First-principles data

## WSe2 monolayer, one impact of a neutral 50 eV Ar atom, incident along the normal, aimed at a point 0.1 Å from the middle of the widest gap between the top atoms, on a line that passes 1.81 Å from Se at the top and 1.94 Å from Se at the top, slab at 0 K
r2SCAN molecular dynamics results
remark: one trajectory, not a mean
minimum over time of the distance from the projectile to the nearest Se atom: 1.91 angstrom
minimum over time of the distance from the projectile to the nearest W atom: 1.91 angstrom
maximum Se recoil energy in the slab: 2.53 eV
maximum W recoil energy in the slab: 1.58 eV